First-principles data

With r2SCAN meta-GGA, we obtain for a P$_\text{i}$ center in ferroelectric LiNbO$_{3}$ (space group R3c) (remark: a lower state may be missing) a number of unpaired spins in charge state +5 of 0.0, a number of unpaired spins in charge state +3 of 0.0 and a number of unpaired spins in charge state +2 of 1.
Calculations on a P$_\text{i}$ center in orthorhombic GeAsSe (space group Pnna) with r2SCAN+rVV10 (remark: the spin is unsure; a lower state may be missing) yield a number of unpaired spins in charge state +1 of 0.0, a number of unpaired spins in charge state 0 of 1, a number of unpaired spins in charge state -1 of 0.0 and a P site-projected magnetic moment inside the PAW augmentation sphere, defect charge 0 of 0.00 Bohr magnetons.
Calculations on a Ti$_\text{i}$ center in diamond (C) with r2SCAN meta-GGA (remark: the spin is unsure; a lower state may be missing) yield a number of unpaired spins in charge state +2 of 0.0, a number of unpaired spins in charge state +1 of 1, a number of unpaired spins in charge state 0 of 0.0, a number of unpaired spins in charge state -1 of 1, a number of unpaired spins in charge state -2 of 0.0 and a Ti site-projected magnetic moment inside the PAW augmentation sphere, defect charge +1 of 0.25 Bohr magnetons.
With r2SCAN+rVV10, we obtain for a Sb$_\text{Mo}$ center in 2H-MoS$_{2}$ a number of unpaired spins in charge state 0 of 1, a number of unpaired spins in charge state -1 of 0.0 and a Sb site-projected magnetic moment inside the PAW augmentation sphere, defect charge 0 of 0.01 Bohr magnetons.